Computed values

## a-GaZnO (Ga:Zn = 2:1), Ga atom (with a share of the trapped electrons; neighbours O at 1.88, 1.99, 2.09 and 2.12 Å; nearest metal Ga at 2.52 Å; 2.5 Å from the defect) at interstitial H (charge -1; as a hydroxyl; nearest metals Ga at 2.4 Å, Ga at 2.5 Å, Ga at 2.6 Å, Ga at 2.8 Å and Zn at 3.0 Å)
r2SCAN results
remark: not checked against measurements; a learned potential made the glass; metals trap two of the electrons; includes a lasting rearrangement of the glass; without the cell's charged background, about 0.2 eV higher per unit of positive charge; with the core hole its sign may differ
Ga 1s BE shift (initial state only) vs. mean Ga BE of the defect-free film: 0.09 eV
change in the atom's initial-state Ga 1s binding energy on introducing the defect: 0.19 eV

## amorphous In-Ga oxide (In:Ga = 1:2), Ga atom (bonded to 4 O; to 5 O without the defect; 1.93 Å from the defect) at an O vacancy (charge +2; the missing O was bonded to 3 Ga; nearest metals Ga at 1.9 Å, Ga at 2.2 Å, Ga at 2.6 Å, In at 2.8 Å and Ga at 3.1 Å)
r2SCAN results
remark: not checked against measurements; a learned potential made the glass; includes a lasting rearrangement of the glass; without the cell's charged background, about 0.2 eV higher per unit of positive charge; with the core hole its sign may differ
Ga 1s BE shift (initial state only) vs. mean Ga BE of the defect-free film: 0.20 eV
change in the atom's initial-state Ga 1s binding energy on introducing the defect: 0.09 eV

## am-Ga2O3, Ga atom (bonded to 5 O; 3.98 Å from the defect) at an O vacancy holding one H (charge +1; as H on metal; the missing O was bonded to 3 Ga; nearest metals Ga at 1.8 Å, Ga at 2.2 Å, Ga at 2.3 Å, Ga at 3.1 Å and Ga at 3.6 Å)
r2SCAN results
remark: not checked against measurements; a learned potential made the glass; without the cell's charged background, about 0.2 eV higher per unit of positive charge; with the core hole its sign may differ
Ga 1s BE shift (initial state only) vs. mean Ga BE of the defect-free film: -0.10 eV
change in the atom's initial-state Ga 1s binding energy on introducing the defect: 0.00 eV

## a-InGaO (In:Ga = 1:5), Ga atom (bonded to 4 O; 3.71 Å from the defect) at an O vacancy holding two H (charge +2; as one H on metal and a hydroxyl; the missing O was bonded to 1 In and 2 Ga; nearest metals Ga at 1.8 Å, Ga at 1.9 Å, In at 2.3 Å, Ga at 3.1 Å and Ga at 3.3 Å)
r2SCAN results
remark: not checked against measurements; a learned potential made the glass; without the cell's charged background, about 0.2 eV higher per unit of positive charge; with the core hole its sign may differ
Ga 1s BE shift (initial state only) vs. mean Ga BE of the defect-free film: 0.17 eV
change in the atom's initial-state Ga 1s binding energy on introducing the defect: -0.08 eV

## amorphous In-Ga-Zn-O (In:Ga:Zn = 1:3:2), Ga atom (neighbours O at 1.83, 1.89 and 1.93 Å; H at 1.55 Å; nearest metal Ga at 3.11 Å; 1.55 Å from the defect) at an O vacancy with one H 3.8 Å away (charge -1; as H on metal; the missing O was bonded to 3 Ga; the metals nearest to the vacant site are Ga at 1.4 Å, In at 2.1 Å, Zn at 2.4 Å, Ga at 3.3 Å and Ga at 3.4 Å)
r2SCAN results
remark: not checked against measurements; a learned potential made the glass; metals trap two of the electrons, and in HSE06 such forms are almost never as stable as charge +1; without the cell's charged background, about 0.2 eV higher per unit of positive charge; with the core hole its sign may differ
Ga 1s BE shift (initial state only) vs. mean Ga BE of the defect-free film: -0.14 eV
change in the atom's initial-state Ga 1s binding energy on introducing the defect: -0.23 eV

## amorphous In-Ga-Zn-O (In:Ga:Zn = 2:3:1), Ga atom (with a share of the trapped electrons; neighbours O at 1.93, 1.95 and 1.99 Å; nearest metal Zn at 2.51 Å; 1.77 Å from the defect) at an O vacancy with one H 3.9 Å away (charge -1; as H on metal; the missing O was bonded to 1 In, 2 Ga and 1 Zn; the metals nearest to the vacant site are Zn at 1.5 Å, Ga at 1.8 Å, Ga at 2.1 Å, Zn at 2.6 Å and In at 3.6 Å)
r2SCAN results
remark: not checked against measurements; a learned potential made the glass; metals trap two of the electrons, and in HSE06 such forms are almost never as stable as charge +1; without the cell's charged background, about 0.2 eV higher per unit of positive charge; with the core hole its sign may differ
Ga 1s BE shift (initial state only) vs. mean Ga BE of the defect-free film: -0.44 eV
change in the atom's initial-state Ga 1s binding energy on introducing the defect: -0.55 eV

## amorphous In-Ga-Zn-O (In:Ga:Zn = 3:1:1), Ga atom (bonded to 4 O; 3.31 Å from the defect) at an O vacancy holding one H (charge -1; as H on metal; the missing O was bonded to 2 In and 2 Zn; nearest metals Zn at 1.7 Å, Zn at 1.9 Å, In at 2.4 Å, Zn at 2.5 Å and Ga at 3.2 Å)
r2SCAN results
remark: not checked against measurements; a learned potential made the glass; it may ionize in a larger cell; metals trap two of the electrons, and in HSE06 such forms are almost never as stable as charge +1; includes a lasting rearrangement of the glass; without the cell's charged background, about 0.2 eV higher per unit of positive charge; with the core hole its sign may differ
Ga 1s BE shift (initial state only) vs. mean Ga BE of the defect-free film: 0.01 eV
change in the atom's initial-state Ga 1s binding energy on introducing the defect: 0.00 eV

## am-InGaZnO4, Ga atom (bonded to 4 O; 2.90 Å from the defect) at an O vacancy with one H 2.7 Å away (charge -1; as H on metal; the missing O was bonded to 1 In and 2 Zn; the metals nearest to the vacant site are Zn at 1.2 Å, Zn at 1.8 Å, In at 2.3 Å, Ga at 2.9 Å and Ga at 2.9 Å)
r2SCAN results
remark: not checked against measurements; a learned potential made the glass; metals trap two of the electrons, and in HSE06 such forms are almost never as stable as charge +1; without the cell's charged background, about 0.2 eV higher per unit of positive charge; with the core hole its sign may differ
Ga 1s BE shift (initial state only) vs. mean Ga BE of the defect-free film: 0.10 eV
change in the atom's initial-state Ga 1s binding energy on introducing the defect: -0.03 eV

## amorphous In-Ga oxide (In:Ga = 3:1), Ga atom (bonded to 4 O; 3.43 Å from the defect) at an O vacancy (charge +2; the missing O was bonded to 2 In and 1 Ga; nearest metals Ga at 2.0 Å, In at 2.5 Å, In at 3.0 Å, In at 3.2 Å and Ga at 3.4 Å)
r2SCAN results
remark: not checked against measurements; a learned potential made the glass; includes a lasting rearrangement of the glass; without the cell's charged background, about 0.2 eV higher per unit of positive charge; with the core hole its sign may differ
Ga 1s BE shift (initial state only) vs. mean Ga BE of the defect-free film: -0.15 eV
change in the atom's initial-state Ga 1s binding energy on introducing the defect: -0.08 eV

## a-InGaO (In:Ga = 2:1), Ga atom (with a share of the trapped electrons; neighbours O at 1.88, 1.91 and 1.92 Å; nearest metal In at 2.65 Å; 3.42 Å from the defect) at interstitial H (charge -1; as a hydroxyl; nearest metals In at 2.4 Å, Ga at 2.4 Å, In at 2.6 Å, In at 2.6 Å and In at 3.1 Å)
r2SCAN results
remark: not checked against measurements; a learned potential made the glass; metals trap two of the electrons, and in HSE06 such forms are almost never as stable as charge +1; includes a lasting rearrangement of the glass; without the cell's charged background, about 0.2 eV higher per unit of positive charge; with the core hole its sign may differ
Ga 1s BE shift (initial state only) vs. mean Ga BE of the defect-free film: 0.04 eV
change in the atom's initial-state Ga 1s binding energy on introducing the defect: 0.15 eV

## a-GaZnO (Ga:Zn = 1:2), Ga atom (bonded to 4 O; 3.55 Å from the defect) at an O vacancy holding two H (charge +2; as one H on metal and a hydroxyl; the missing O was bonded to 1 Ga and 3 Zn; nearest metals Zn at 1.7 Å, Zn at 2.0 Å, Zn at 2.9 Å, Ga at 3.0 Å and Zn at 3.1 Å)
r2SCAN results
remark: not checked against measurements; a learned potential made the glass; includes a lasting rearrangement of the glass; without the cell's charged background, about 0.2 eV higher per unit of positive charge; with the core hole its sign may differ
Ga 1s BE shift (initial state only) vs. mean Ga BE of the defect-free film: 0.09 eV
change in the atom's initial-state Ga 1s binding energy on introducing the defect: 0.02 eV

## a-GaZnO (Ga:Zn = 5:1), Ga atom (with a share of the trapped electrons; neighbours O at 1.88, 1.95 and 1.97 Å; nearest metal Ga at 2.41 Å; 2.88 Å from the defect) at interstitial H (charge -1; as a hydroxyl; nearest metals Ga at 2.5 Å, Zn at 2.5 Å, Ga at 2.6 Å, Ga at 2.7 Å and Ga at 2.9 Å)
r2SCAN results
remark: not checked against measurements; a learned potential made the glass; metals trap two of the electrons; without the cell's charged background, about 0.2 eV higher per unit of positive charge; with the core hole its sign may differ
Ga 1s BE shift (initial state only) vs. mean Ga BE of the defect-free film: -0.05 eV
change in the atom's initial-state Ga 1s binding energy on introducing the defect: 0.14 eV

## amorphous In-Ga-Zn-O (In:Ga:Zn = 2:1:3), Ga atom (bonded to 4 O; 2.58 Å from the defect) at interstitial H (charge +1; as a hydroxyl; nearest metals In at 2.6 Å, Ga at 2.6 Å, In at 2.7 Å, In at 3.1 Å and In at 3.2 Å)
r2SCAN results
remark: not checked against measurements; a learned potential made the glass; includes a lasting rearrangement of the glass; without the cell's charged background, about 0.2 eV higher per unit of positive charge; with the core hole its sign may differ
Ga 1s BE shift (initial state only) vs. mean Ga BE of the defect-free film: -0.01 eV
change in the atom's initial-state Ga 1s binding energy on introducing the defect: -0.13 eV

## a-GaZnO (Ga:Zn = 1:1), Ga atom (neighbours O at 1.81, 1.81, 1.94 and 1.99 Å; nearest metal Zn at 2.95 Å), non-defective cell, melt-quench realization 4
r2SCAN results
remark: not checked against measurements; a learned potential made the glass
Ga 1s BE shift (initial state only) vs. mean Ga BE of the defect-free film: 0.41 eV

## amorphous In-Ga-Zn oxide (In:Ga:Zn = 4:2:3), Ga atom (bonded to 4 O; 3.29 Å from the defect) at an O vacancy with one H 2.2 Å away (charge -1; as H on metal; the missing O was bonded to 2 In and 2 Ga; the metals nearest to the vacant site are In at 1.5 Å, Zn at 1.7 Å, In at 2.3 Å, Ga at 2.8 Å and Ga at 3.7 Å)
r2SCAN results
remark: not checked against measurements; a learned potential made the glass; metals trap two of the electrons, and in HSE06 such forms are almost never as stable as charge +1; without the cell's charged background, about 0.2 eV higher per unit of positive charge; with the core hole its sign may differ
Ga 1s BE shift (initial state only) vs. mean Ga BE of the defect-free film: -0.27 eV
change in the atom's initial-state Ga 1s binding energy on introducing the defect: -0.06 eV

## amorphous In-Ga oxide (In:Ga = 1:1), Ga atom (bonded to 5 O; 2.96 Å from the defect) at interstitial H (charge -1; as a hydroxyl; nearest metals In at 2.5 Å, In at 2.5 Å, In at 2.6 Å, In at 2.8 Å and Ga at 3.0 Å)
r2SCAN results
remark: not checked against measurements; a learned potential made the glass; metals trap two of the electrons, and in HSE06 such forms are almost never as stable as charge +1; includes a lasting rearrangement of the glass; without the cell's charged background, about 0.2 eV higher per unit of positive charge; with the core hole its sign may differ
Ga 1s BE shift (initial state only) vs. mean Ga BE of the defect-free film: -0.24 eV
change in the atom's initial-state Ga 1s binding energy on introducing the defect: -0.11 eV